DFT results

| Formula | Symmetry | Theory | Remark | net spin moment [μB/atom] |
|---|---|---|---|---|
| Cr2 O7 Y2 | I4₁/a, #88 | hybrid DFT (HSE06) | - | 0.36 |
| Li2 N5 Sc1 Ta2 | C2/m, #12 | DFT (r2SCAN) | - | 0.00 |
| Gd2 Ge1 Mo1 O8 | I4̄, #82 | DFT (r2SCAN) | - | 0.00 |
| CeMnRu2Si2 | Cmmm | DFT (r2SCAN) | - | 0.42 |
| BaAg2Hg2S4 | P4/nbm | r²SCAN+rVV10 | - | 0.00 |
| B1 O2 Se1 Y1 | Cmc2₁, #36 | DFT (r2SCAN) | - | 0.00 |
| Li3 P1 Se4 | I4̄2m, #121 | HSEsol | - | 0.00 |
| Al1 Pt2 Tb1 | Pnma, #62 | DFT (PBE) | 4f moments left out | 0.00 |